Simulation summary

r2SCAN+rVV10 run on GaN(101̄0) with OH singly capping each uppermost Ga and H singly capping each uppermost N, 2.0 OH per nm² of which are substituted by Br, 0.99 nm² supercell (remark: from a provisional projection) finished: mean ICOHP for Br-Ga pairs where the added Br binds to 1 Ga = -6.17 eV, mean Br-Ga bond order (ICOBI) for added Br bonded to 1 Ga = 0.85